With GGA-PBEsol, we obtain for AlGa₂PAs₂ (P3m1) a hole conductivity effective mass (directional harmonic mean) of 0.145 mₑ, a Hill-averaged shear modulus G_H of 44.57 GPa, a Young's modulus (Voigt–Reuss–Hill average) of 111.7 GPa, a c11 of 143.8 GPa and a c12 of 46.57 GPa.